Computed values

TiMoNiAl (F-43m)
functional: r2SCAN meta-GGA
crystal density: 6.824 g/cm3
mean nearest-neighbor separation: 2.627 Å
lattice parameter along the a axis: 6.067 Å
average nearest-neighbor distance at the 8-coordinate Ti site: 2.627 Å

MgCdSi2S6 (R3)
functional: GGA-PBEsol
compression modulus: 85 GPa